r²SCAN gives a Zn atom (bonded to 4 O; 3.52 Å from the defect) at an O vacancy (charge +2; the missing O was bonded to 2 In, 1 Ga and 1 Zn; nearest metals In at 2.1 Å, Zn at 2.4 Å, Ga at 2.4 Å, In at 2.7 Å and In at 3.5 Å) in amorphous mixed oxide of indium, gallium and zinc in the atomic proportions 2:1:1 (remark: not checked against measurements; a learned potential made the glass; the structure isn't a minimum in HSE06; without the cell's charged background, about 0.2 eV higher per unit of positive charge; with the core hole its sign may differ) an initial-state Zn 1s core-level binding energy shift relative to the Zn average in the defect-free film of 0.29 eV and an initial-state chemical shift of the Zn 1s XPS binding energy from the same atom's defect-free value of 0.06 eV.
B2GP-PLYP-D3(BJ)//ωB97X-D3(BJ) predicts that gaseous RhCl(OH) (name: chloro(hydroxo)rhodium) (remark: not checked against measurements) has an IE_v of 9.93 eV, an adiabatic IP of 9.58 eV, an electron affinity (vertical) of 2.54 eV, an adiabatic EA of 2.68 eV and a vertical electron detachment energy of the anion of 2.92 eV.
HSE06 on r²SCAN geometries predicts that an In atom (neighbours O at 2.15, 2.25, 2.26, 2.39 and 2.45 Å; nearest metal Ga at 3.10 Å; 1.84 Å from the defect) with the most spin in its sphere at an O vacancy (charge +1; the missing O was bonded to 3 In; nearest metals In at 1.8 Å, In at 2.3 Å, In at 2.4 Å, Ga at 2.9 Å and Ga at 3.5 Å) in amorphous InGaZnO4 quenched at 3 K/ps (remark: not checked against measurements; a learned potential made the glass; it may ionize in a larger cell; this method's Ga and In couplings were 30 to 70% too small in two measured radicals; the isotropic part lacks core polarization; this form is never the stable one in HSE06) has a Fermi contact term for ¹¹⁵In of 4698 MHz, a smallest-magnitude eigenvalue of the In-115 hyperfine matrix of 4638 MHz, an intermediate-magnitude principal value of the ¹¹⁵In hyperfine tensor of 4639 MHz and a ¹¹⁵In hyperfine interaction along the principal axis of strongest coupling of 4817 MHz.
scalar-relativistic r²SCAN gives an isolated pair of neutral Li and Mn atoms (lowest electronic state found, positive if the Mn end is positive) a dipole moment with the atoms 2.2 Å apart of -1.93 D and a dipole moment with the atoms 2.4 Å apart of -2.06 D.
ωB97X-D3(BJ) predicts that gaseous NbF4⁻ (singlet, anion of: niobium tetrafluoride) has a vibrational zero-point energy of 0.196 eV, a smallest harmonic wavenumber of 40 cm⁻¹ and a highest vibrational frequency in the harmonic approximation of 608 cm⁻¹.
PBEsol on r²SCAN+rVV10 geometries predicts that paired Sc_Al and V_N at the 180° DW on (11-20) in wz-AlN (armchair IDB, q = +1, defect sites (0.333, 0.667, 0) and (-0.333, 0.333, 0) in the nonpolar reference cell, 1 complex per 107 Å² of boundary, IDB constrained to migrate as a flat plane) (remark: not checked against measurements; uncorrected for its images' field, which can attract the wall) has an overall energy barrier for the domain wall to pass the defect, easier direction of 2.170 eV and an overall DW propagation barrier across the defect site (harder direction) of 2.208 eV.
transition-state theory on r²SCAN+rVV10 predicts that the reaction N-H* + MoCl5 → N-MoCl4* + HCl at a full inhibitor layer of trichloro(propyl)silane (bound by Si(nPr)Cl3 + H* → SiC3H7Cl2* + HCl; 2.6 per nm²), less one molecule per cell, on amorphous Si3N4, surface groups: 4.3 NH2/nm² + 4.3 NH/nm² (1.16 nm² supercell, gas pressure 10 Pa) (remark: not checked against measurements; from a constrained structure, not a true saddle; its edge-sharing tetrahedra may be unusually reactive; one patch of a glass that a learned potential made; the separated products may be too high; the slab has a lower form; with estimated vibrations) has a log10(r_net / s⁻¹) per site at 250 °C, competing reactions neglected of -6.5, a log10(r_net / s⁻¹) per site at 400 °C, competing reactions neglected of -5.5 and a log10(r_net / s⁻¹) per site at 550 °C, competing reactions neglected of -4.9.
r²SCAN predicts that a substitutional hydrogen impurity in diamond-cubic germanium (net charge -3, off-centre H in the optimised geometry, akin to an interstitial with an adjacent vacancy) (remark: rough, as its electronic state depends on the k-points) has a H displacement from the ideal lattice site of 1.02 Å.
LDA predicts that wurtzite AlN with 20.8% Sc on the cation sublattice (zero stress, single Al38Sc10N48 SQS, homogeneous polarization switching via the nonpolar h-BN-like phase) has a spontaneous polarisation along c, taken as half the switched charge of 120.9 μC/cm2.
ωB97M-V//ωB97X-D3(BJ) predicts that the gas-phase dissociation Hacnac⁻ → CH3C(O)CHC(CH3)NH⁻ + CH3 (parent molecule: 4-methylamino-3-penten-2-one) (remark: not checked against measurements; more diffuse functions might bind the anion more; the ion is at best metastable; a dipole-bound anion wouldn't show in this basis) has a dissociation energy at 0 K of 0.59 eV.
HSE predicts that a niobium dopant on a silicon site in alpha-quartz silicon dioxide in P3221, no. 154 (total spin moment of 2 μB in the -1 charge state and 1 μB in the -2 charge state) (remark: a lower electronic state was found; one vibration describes it poorly; from an extrapolated curve; such values missed their lab check) has a Huang–Rhys factor for lattice relaxation after the charge-state change -1 → -2, evaluated in charge state -2 of 68.
LAK on r²SCAN geometries predicts that an O atom (bonded to 3 In; 3.94 Å from the defect) at interstitial H (charge +1; as a hydroxyl; nearest metals Ga at 2.5 Å, Ga at 2.5 Å, Ga at 2.7 Å, Ga at 2.8 Å and Ga at 3.1 Å) in amorphous In-Ga oxide (In:Ga = 1:5) (remark: such values missed their lab check; a learned potential made the glass) has an oxygen-17 quadrupolar coupling C_Q of 5.28 MHz.